Computed values

Within HISS, a vacancy on the N sublattice in sinoite (Si2N2O) (net spin 0 μB at charge +3 and 1 μB at charge +2) (remark: the same atoms are lower as another defect; one charge is never the lowest (negative U)) is found to have a mass-weighted displacement ΔQ between the charge states (+3/+2) of 5.77 amu^½ Å and a largest displacement of an atom between the charge states (+3/+2) of 0.81 Å.